Computed values

CCH$_{2}$NH$_{2}$* → CCHNH$_{2}$* + H* on Co/Si-terminated CoSi$_{2}$(110) by harmonic transition-state theory on r2SCAN+rVV10//rev-vdW-DF2 (remark: the same calculation in rev-vdW-DF2 missed its lab check on barriers) => log10 k$_{f}$(200 °C) in s⁻¹ 4.7, log10 k$_{f}$(300 °C) in s⁻¹ 6.3, log10 k$_{f}$(400 °C) in s⁻¹ 7.4, log10 of the reverse reaction rate per site in s⁻¹ at unit coverages and 300 °C 6.4
Al(111) (clean surface), O atom (bonded to 3 Al of the surface) of reacted RuO4 (split into O3Ru (on Al) and O (on Al)), adsorbed at an areal density of 0.91/nm² by PBEsol ΔSCF on r2SCAN+rVV10 geometries (remark: its lab check passed, but had no case like this; other products may be lower) => E$_{B}$(O 1s) (E$_{F}$ = 0, calibrated to one experimental line) 531.23 eV